DFT results

## a single W adatom on W(110) with Si in a quarter of its top layer
r²SCAN+rVV10 results
remark: the added element's arrangement is assumed
d_min(adatom–W) at the saddle point of the lowest-energy hopping path: 2.38 angstrom
perpendicular height at the transition state for the most favourable hop, referenced to the clean surface's highest atom: 1.84 angstrom
q_Bader(TS), lowest-barrier hop: -0.08 e
magnitude of the adatom's Hirshfeld magnetic moment (spin only) at the easiest hop's transition state: 0.48 μ_B

## a 6-atom Cu cluster on bare CoSi2(111), ending in a Si-Co-Si trilayer, lowest flat-lying form
r²SCAN+rVV10 results
d_min(Cu-Cu) in the cluster: 2.44 angstrom
nearest-neighbor distance to a surface Si atom: 2.37 angstrom
total Bader charge of the cluster: 0.01 e
Hirshfeld net spin population N↑ − N↓ of the cluster: 0.0 μ_B
E_adh (vs. isolated cluster at its as-adsorbed geometry, positive if bound): 16.82 eV

## gas-phase dissociative ionization e⁻ + AlMe2(iBu) → AlMe2 + iBu⁺ (rearranged) + 2 e⁻
B2GP-PLYP-D3(BJ)//ωB97X-D3(BJ) results
remark: not checked against measurements
thermochemical reaction threshold ΔE(0 K): 9.76 eV

## amorphous InGaZnO4 of low density (5.53 g/cm³), O atom (bonded to 1 In, 1 Ga and 1 Zn at 1.85 to 2.10 Å), defect-free, quenched sample 3
HSE06 on r²SCAN geometries results
remark: such values missed their lab check; a learned potential made the glass
NQCC C_Q for ¹⁷O: 5.76 MHz

## (2×1)-reconstructed Si(100) surface with each dimer atom capped by a single H, band of the bend of CH bonded to two C and Ru (the 5th highest in wavenumber of 6 such; 2 modes per cell) at the reacting site after the step Si-H* + RuCp2 → Si-Ru(C5H5)* + CpH, cell area 1.2 nm²
r²SCAN+rVV10 results
remark: not checked against measurements; this method's intensities are noisy on Si and Ge, and weak ones by twofold or more; the product may have lower forms
infrared intensity I_⊥ (per cell, field perpendicular to the surface plane): 0.3 km/mol

## reaction NH* → H* + N* on Ni/Si-terminated NiSi(010) (axes b < a < c)
rev-vdW-DF2 results
remark: not checked against measurements
reaction energy for separately adsorbed reactants and products: 0.16 eV

## GaN, gallium-on-nitrogen antisite, charge +3, spin 1/2, about Cs symmetry, nucleus: Ga with 3 N at 1.88 to 1.93 Å and 1 Ga at 2.38 Å, 2.38 Å from the atom with the most spin
DD-PBE0 on HSE06 geometries results
remark: this charge is never the stable one; the isotropic part lacks core polarization
⁶⁹Ga isotropic hyperfine coupling: 105 MHz
anisotropic part (A∥ − a_iso)/2 of the ⁶⁹Ga hyperfine interaction: 44.6 MHz

## α-Si3N4 [P31c], Ce on Si's site, on the 6c site with 4 N neighbours at a mean 1.74 Å
r2SCAN meta-GGA results
remark: this charge state isn't settled
cerium Bader net charge at a total defect charge of +2: 2.15 e

## reaction Ru(C2H5)Cp(CO)2* → Ru(CH3CH)Cp(CO)2* + H* on Ru(0001)
RPBE//rev-vdW-DF2 results
remark: this method puts whole depositions too far uphill
reaction energy for separately adsorbed reactants and products: -0.36 eV

## alpha-quartz SiO2, magnesium-on-silicon substitution complexed with a fluorine-on-oxygen substitution, charge -1, atom: Mg with 3 O at 1.84 to 1.86 Å and 1 F at 2.04 Å, part of the defect
PBEsol ΔSCF on r²SCAN geometries results
remark: such values missed their lab check, which had only other elements; the frozen core may make Mg's shifts 10 to 20% too large
ΔE_B(Mg 2p) relative to Mg_Si (q = -2): 1.85 eV

## gaseous SeH(OtBu)
PBE0-D3(BJ) results
coordination bond length Se-H, central atom to ligand: 1.476 angstrom
coordination bond length Se-O, central atom to ligand: 1.793 angstrom
central Se atomic charge from intrinsic atomic orbitals: 0.26 e
q_Bader(Se), central atom: 0.58 e

## amorphous In-Zn-O with In:Zn = 1:3, O atom (bonded to 2 In and 2 Zn; 3.54 Å from the defect) at an O vacancy (charge 0; the missing O was bonded to 2 In and 1 Zn; nearest metals Zn at 1.6 Å, In at 1.9 Å, In at 2.3 Å, Zn at 2.7 Å and Zn at 3.1 Å)
r2SCAN meta-GGA results
remark: such values missed their lab check; a learned potential made the glass; it may ionize in a larger cell
NQCC C_Q for ¹⁷O: 3.17 MHz
quadrupole asymmetry parameter η: 0.53

## Ir(111)-(2×2) with 0.25 ML of O in fcc sites, N atom (bonded to 2 N, and to Ir of the surface) of intact adsorbed benzotriazole, at a coverage of 0.98/nm²
PBEsol ΔSCF on r²SCAN+rVV10 geometries results
remark: its lab check passed, but had no case like this
Fermi-referenced N 1s XPS binding energy calibrated to a single measured peak: 400.85 eV

## Cp adsorbed on Si-terminated C54-TiSi2(111)
rev-vdW-DF2 results
remark: this method missed its lab check; the surface itself rearranges
E_f (vs. CH4(g), H2(g)): 5.29 eV

## B at the Σ11(332)[1-10] STGB in bcc Mo, interstitial solute, 4.3×10¹⁴ atoms/cm²
r2SCAN meta-GGA results
nearest-neighbor B-Mo distance (shortest): 2.14 angstrom
Bader charge q_B of the B impurity: -0.91 e
expansion normal to the boundary relative to the clean boundary: 0.32 angstrom

## polar orthorhombic (Pca21) ZrO2 with Y on 6.25% of the cation sites and compensating vacancies on 1.56% of the O sites, (001) film, +2% biaxial strain, one Zr30Y2O63 SQS
DFT (PBEsol) results
remark: not checked against measurements
mean static dielectric constant at fixed strain: 29.0
through-thickness static dielectric constant at fixed strain: 30.6
⟨ε_∞⟩: 5.41
ε_aa(0) at fixed strain, a being the long axis: 23.8
constant-strain static dielectric constant, b-axis component: 32.7
static k value along the polar c axis at fixed strain: 30.6